Calculated properties

tetragonal Ag2FeCuSb2O8 (space group P-4)
functional: r²SCAN
elastic constant C13: 43.22 GPa
elastic constant C33: 38.90 GPa
elastic constant C44: 10.27 GPa
largest spin moment on one atom: 3.606 μB
Poisson's ratio (Hill average): 0.379
longitudinal speed of sound in a polycrystal: 3.686 km/s

tetragonal Cs2CuAuCl6 (space group I4/mmm)
functional: GAM
elastic constant C13: 7.42 GPa
elastic constant C33: 28.94 GPa
elastic constant C44: 5.08 GPa
Poisson's ratio (Hill average): 0.302
longitudinal speed of sound in a polycrystal: 2.414 km/s
transverse speed of sound in a polycrystal: 1.285 km/s

tetragonal NbAu (space group P4/mmm)
functional: r²SCAN
elastic constant C13: 168.8 GPa
elastic constant C33: 272.2 GPa
elastic constant C44: 116.5 GPa
Poisson's ratio (Hill average): 0.339
longitudinal speed of sound in a polycrystal: 4.528 km/s
transverse speed of sound in a polycrystal: 2.233 km/s

BaCo3Ni2 (space group P6/mmm)
functional: GGA-PBEsol
elastic constant C13: 98.98 GPa
elastic constant C33: 221.0 GPa
elastic constant C44: 48.17 GPa
largest spin moment on one atom: 1.627 μB
Poisson's ratio (Hill average): 0.376
longitudinal speed of sound in a polycrystal: 4.516 km/s

tetragonal Sr3Fe2O4I2 (space group I4/mmm)
functional: r²SCAN
elastic constant C13: 8.90 GPa
elastic constant C33: 20.97 GPa
elastic constant C44: 9.12 GPa
largest spin moment on one atom: 3.518 μB
Poisson's ratio (Hill average): 0.235
longitudinal speed of sound in a polycrystal: 3.469 km/s

hexagonal FeCo7 (space group P-6m2)
functional: GGA-PBEsol
elastic constant C13: 125.3 GPa
elastic constant C33: 432.8 GPa
elastic constant C44: 95.42 GPa
largest spin moment on one atom: 2.391 μB
Poisson's ratio (Hill average): 0.305
longitudinal speed of sound in a polycrystal: 6.356 km/s

tetragonal Hf5MoCo4 (space group P4/mmm)
functional: r²SCAN
elastic constant C13: 97.32 GPa
elastic constant C33: 257.3 GPa
elastic constant C44: 75.98 GPa
largest spin moment on one atom: 1.409 μB
Poisson's ratio (Hill average): 0.286
longitudinal speed of sound in a polycrystal: 4.545 km/s

AgAlS2 (space group P42/m)
functional: WC
remark: doubtful: it relaxed to a cell whose proportions differ from the given one's by over 8%
elastic constant C13: 7.54 GPa
elastic constant C33: 67.97 GPa
elastic constant C44: 2.15 GPa
Poisson's ratio (Hill average): 0.344
longitudinal speed of sound in a polycrystal: 2.823 km/s
transverse speed of sound in a polycrystal: 1.377 km/s

tetragonal Fe5Co3 (space group I4/mmm)
functional: r²SCAN
elastic constant C13: 146.0 GPa
elastic constant C33: 314.5 GPa
elastic constant C44: 147.8 GPa
largest spin moment on one atom: 2.957 μB
Poisson's ratio (Hill average): 0.255
longitudinal speed of sound in a polycrystal: 6.631 km/s

trigonal KLi2IrH6 (space group P-3m1)
functional: LDA
elastic constant C13: -0.30 GPa
elastic constant C33: 83.36 GPa
elastic constant C44: 0.99 GPa
Poisson's ratio (Hill average): 0.317

tetragonal ordered ZnSn0.5Si0.5P2 (space group I-4)
functional: GGA-PBEsol
elastic constant C13: 61.47 GPa
elastic constant C33: 123.0 GPa
elastic constant C44: 60.51 GPa
Poisson's ratio (Hill average): 0.261
longitudinal speed of sound in a polycrystal: 5.933 km/s
transverse speed of sound in a polycrystal: 3.373 km/s

tetragonal VFeGa (space group I4mm)
functional: r²SCAN
elastic constant C13: 166.9 GPa
elastic constant C33: 241.1 GPa
elastic constant C44: 109.6 GPa
Poisson's ratio (Hill average): 0.295
longitudinal speed of sound in a polycrystal: 6.410 km/s
transverse speed of sound in a polycrystal: 3.454 km/s

tetragonal Y2CoPt (space group P4/mmm)
functional: HSE
elastic constant C13: 52.05 GPa
elastic constant C33: 157.9 GPa
elastic constant C44: 40.91 GPa
largest spin moment on one atom: 1.661 μB
Poisson's ratio (Hill average): 0.281
longitudinal speed of sound in a polycrystal: 4.176 km/s

tetragonal MoCu2 (space group I4/mmm)
functional: SG4
elastic constant C13: 177.9 GPa
elastic constant C33: 230.4 GPa
elastic constant C44: 127.9 GPa
Poisson's ratio (Hill average): 0.343
longitudinal speed of sound in a polycrystal: 5.545 km/s
transverse speed of sound in a polycrystal: 2.710 km/s

hexagonal CrP2 (space group P63/mmc)
functional: r²SCAN
elastic constant C13: 91.13 GPa
elastic constant C33: 482.0 GPa
elastic constant C44: 103.9 GPa
Poisson's ratio (Hill average): 0.282
longitudinal speed of sound in a polycrystal: 7.593 km/s
transverse speed of sound in a polycrystal: 4.184 km/s

Ti2WMoCo8 (space group P3m1)
functional: r²SCAN
remark: doubtful
elastic constant C13: 138.8 GPa
elastic constant C33: 336.6 GPa
elastic constant C44: 64.08 GPa
largest spin moment on one atom: 1.777 μB
Poisson's ratio (Hill average): 0.332
longitudinal speed of sound in a polycrystal: 5.735 km/s